Calculations on the (0 1 0) AgCdGaTe3 surface (Cm, no. 8) (6.7 Å thick film) with r²SCAN yield a calculated band gap of 1.44 eV.